DFT results

Formula  Symmetry  Theory  Size of the Cu NMR quadrupolar coupling C_Q [MHz]  Cu NQR frequency ν_NQR (highest line) [MHz]
Ba₂CuZn₄Ga₃  P4̄m2  r2SCAN meta-GGA  27.5  13.7